Computed values

DFT-r2SCAN predicts that the Sc-Cu-Zn compound Sc3Cu3Zn8 (space group Immm, no. 71) has an unscreened intraband plasma energy of 4.20 eV, a lowest principal unscreened plasma frequency of 3.92 eV, a lowest-energy plasmon of 13.19 eV, a −ε′/ε″ (633 nm) of 0.69, an absorptance averaged over the solar spectrum in the opaque limit of 34 % and a visible light transmittance of a 10 nm film of 33 %.
DFT-r2SCAN gives the Mg-Rh-Ga compound Mg3Rh4Ga (space group P4/mmm, no. 123) an unscreened intraband plasma energy of 6.35 eV, a lowest-energy plasmon of 16.81 eV, a −ε′/ε″ (633 nm) of 0.22, an absorptance averaged over the solar spectrum in the opaque limit of 36 %, a visible light transmittance of a 10 nm film of 32 % and a width of the hyperbolic frequency range of 0.00 eV.
DFT-r2SCAN predicts that Zr8O2N3 (space group C2/m, no. 12) has an unscreened intraband plasma energy of 2.73 eV, a lowest principal unscreened plasma frequency of 2.29 eV, a lowest-energy plasmon of 14.52 eV, an absorptance averaged over the solar spectrum in the opaque limit of 49 %, a visible light transmittance of a 10 nm film of 31 % and a width of the hyperbolic frequency range of 0.00 eV.
DFT-r2SCAN gives La4Ga3 (space group R-3) an unscreened intraband plasma energy of 1.98 eV, a lowest-energy plasmon of 12.22 eV, a −ε′/ε″ (633 nm) of 0.20, an absorptance averaged over the solar spectrum in the opaque limit of 38 %, a visible light transmittance of a 10 nm film of 20 % and a width of the hyperbolic frequency range of 0.00 eV.
DFT-r2SCAN gives the Lu-Tl compound LuTl3 (space group Pm-3m, no. 221) an unscreened intraband plasma energy of 6.96 eV, a lowest-energy plasmon of 11.13 eV, a −ε′/ε″ (633 nm) of 1.4, an absorptance averaged over the solar spectrum in the opaque limit of 22 %, a visible light transmittance of a 10 nm film of 25 % and an avg. Im ε_inter for λ from 800 to 2500 nm of 52.
r2SCAN+rVV10 gives NaSn2As2 (space group R-3m) an unscreened intraband plasma energy of 2.74 eV, a lowest principal unscreened plasma frequency of 1.96 eV, a lowest-energy plasmon of 0.64 eV, an onset of interband transitions of 0.82 eV, a width Δ(ħω) of the transparency band above the plasmon of 0.18 eV and an absorptance averaged over the solar spectrum in the opaque limit of 59 %.
DFT-r2SCAN predicts that the Y-Sc-Cu compound Y2ScCu2 (space group P4/mbm, no. 127) has an unscreened intraband plasma energy of 2.50 eV, a lowest principal unscreened plasma frequency of 2.24 eV, a lowest-energy plasmon of 2.56 eV, a width Δ(ħω) of the transparency band above the plasmon of 0.00 eV, a −ε′/ε″ (633 nm) of 0.79 and an absorptance averaged over the solar spectrum in the opaque limit of 39 %.
DFT-r2SCAN gives the Sr-Ir-Pd-Ga compound SrIrPdGa2 (space group P4/nmm, no. 129) an unscreened intraband plasma energy of 4.38 eV, a lowest principal unscreened plasma frequency of 3.51 eV, a lowest-energy plasmon of 12.61 eV, a −ε′/ε″ (633 nm) of 0.43, an absorptance averaged over the solar spectrum in the opaque limit of 36 % and a visible light transmittance of a 10 nm film of 30 %.
DFT-r2SCAN gives Ni7ZnSb2As2 (space group I4/mmm, no. 139) an unscreened intraband plasma energy of 3.98 eV, a lowest principal unscreened plasma frequency of 2.57 eV, a lowest-energy plasmon of 16.95 eV, a −ε′/ε″ (633 nm) of 0.47, an absorptance averaged over the solar spectrum in the opaque limit of 33 % and a visible light transmittance of a 10 nm film of 24 %.
DFT-r2SCAN gives SrAg3Au2 (space group P6/mmm) an unscreened intraband plasma energy of 6.70 eV, a lowest principal unscreened plasma frequency of 5.45 eV, a lowest-energy plasmon of 3.20 eV, a width Δ(ħω) of the transparency band above the plasmon of 0.00 eV, a −ε′/ε″ (633 nm) of 0.84 and an absorptance averaged over the solar spectrum in the opaque limit of 28 %.
DFT-r2SCAN gives the Fe-Ni compound Fe3Ni4 (space group Immm, no. 71) an unscreened intraband plasma energy of 6.66 eV, a lowest principal unscreened plasma frequency of 6.13 eV, a lowest-energy plasmon of 11.89 eV, a −ε′/ε″ (633 nm) of 0.15, an absorptance averaged over the solar spectrum in the opaque limit of 34 % and a visible light transmittance of a 10 nm film of 17 %.
DFT-r2SCAN predicts that the Hf-Zr-Mn-Ir compound HfZrMnIr (space group F-43m, no. 216) has an unscreened intraband plasma energy of 3.01 eV, a lowest-energy plasmon of 10.97 eV, an absorptance averaged over the solar spectrum in the opaque limit of 46 %, a visible light transmittance of a 10 nm film of 16 % and an avg. Im ε_inter for λ from 800 to 2500 nm of 27.
DFT-r2SCAN predicts that Au5Bi4 (space group I4/mmm) has an unscreened intraband plasma energy of 5.10 eV, a lowest principal unscreened plasma frequency of 4.56 eV, a lowest-energy plasmon of 11.23 eV, a −ε′/ε″ (633 nm) of 0.36, an absorptance averaged over the solar spectrum in the opaque limit of 32 % and a visible light transmittance of a 10 nm film of 16 %.
DFT-r2SCAN predicts that Hf2Ir6B (space group Fm-3m) has an unscreened intraband plasma energy of 4.37 eV, an absorptance averaged over the solar spectrum in the opaque limit of 49 %, a visible light transmittance of a 10 nm film of 22 % and an avg. Im ε_inter for λ from 800 to 2500 nm of 20.
DFT-r2SCAN gives the Ga-Al-Sn compound Ga12Al6Sn (space group R-3m, no. 166) an unscreened intraband plasma energy of 6.31 eV, a lowest principal unscreened plasma frequency of 6.23 eV, a lowest-energy plasmon of 14.20 eV, a −ε′/ε″ (633 nm) of 1.5, an absorptance averaged over the solar spectrum in the opaque limit of 14 % and a visible light transmittance of a 10 nm film of 10 %.
DFT-r2SCAN predicts that MoPd5Cu4 (space group P4/mmm) has an unscreened intraband plasma energy of 5.38 eV, a lowest principal unscreened plasma frequency of 4.40 eV, a −ε′/ε″ (633 nm) of 0.35, an absorptance averaged over the solar spectrum in the opaque limit of 32 %, a visible light transmittance of a 10 nm film of 21 % and a width of the hyperbolic frequency range of 0.00 eV.
DFT-r2SCAN predicts that the La-Mg-Zn-Ga compound LaMg2Zn2Ga2 (space group R-3m, no. 166) has an unscreened intraband plasma energy of 3.88 eV, a lowest principal unscreened plasma frequency of 3.05 eV, a lowest-energy plasmon of 12.89 eV, an absorptance averaged over the solar spectrum in the opaque limit of 44 %, a visible light transmittance of a 10 nm film of 15 % and a width of the hyperbolic frequency range of 0.00 eV.
DFT-r2SCAN gives La4Ag3Zn2 (space group P-3m1) an unscreened intraband plasma energy of 3.07 eV, a lowest principal unscreened plasma frequency of 2.58 eV, a lowest-energy plasmon of 11.15 eV, a −ε′/ε″ (633 nm) of 0.46, an absorptance averaged over the solar spectrum in the opaque limit of 38 % and a visible light transmittance of a 10 nm film of 27 %.
DFT-r2SCAN gives the Mg-Zn compound Mg4Zn3 (space group P6/mmm, no. 191) an unscreened intraband plasma energy of 6.72 eV, a lowest-energy plasmon of 11.67 eV, a −ε′/ε″ (633 nm) of 1.5, an absorptance averaged over the solar spectrum in the opaque limit of 16 %, a visible light transmittance of a 10 nm film of 15 % and a width of the hyperbolic frequency range of 0.00 eV.
DFT-r2SCAN predicts that Ca3Rh2P3 (calcium rhodium phosphide) (space group Cmcm, no. 63) has an unscreened intraband plasma energy of 2.17 eV, a lowest principal unscreened plasma frequency of 1.26 eV, a lowest-energy plasmon of 16.31 eV, an absorptance averaged over the solar spectrum in the opaque limit of 56 %, a visible light transmittance of a 10 nm film of 42 % and a width of the hyperbolic frequency range of 0.00 eV.
DFT-r2SCAN gives the Sr-Cu-Au compound Sr3Cu4Au2 (space group C2/m, no. 12) an unscreened intraband plasma energy of 5.03 eV, a lowest principal unscreened plasma frequency of 4.03 eV, a lowest-energy plasmon of 7.50 eV, a −ε′/ε″ (633 nm) of 0.41, an absorptance averaged over the solar spectrum in the opaque limit of 41 % and a visible light transmittance of a 10 nm film of 41 %.
DFT-r2SCAN gives CsCl-type PdZn an unscreened intraband plasma energy of 7.41 eV, a −ε′/ε″ (633 nm) of 0.87, an absorptance averaged over the solar spectrum in the opaque limit of 29 %, a visible light transmittance of a 10 nm film of 43 % and an avg. Im ε_inter for λ from 800 to 2500 nm of 17.
DFT-r2SCAN predicts that the Pt-Ag-Sn compound Pt9AgSn2 (space group P4/mmm, no. 123) has an unscreened intraband plasma energy of 3.99 eV, a lowest principal unscreened plasma frequency of 3.15 eV, a lowest-energy plasmon of 23.09 eV, a −ε′/ε″ (633 nm) of 0.23, an absorptance averaged over the solar spectrum in the opaque limit of 37 % and a visible light transmittance of a 10 nm film of 15 %.
DFT-r2SCAN gives YPdAgAu (space group F-43m) an unscreened intraband plasma energy of 5.97 eV, a lowest-energy plasmon of 11.30 eV, a −ε′/ε″ (633 nm) of 2.8, an absorptance averaged over the solar spectrum in the opaque limit of 28 %, a visible light transmittance of a 10 nm film of 62 % and an avg. Im ε_inter for λ from 800 to 2500 nm of 49.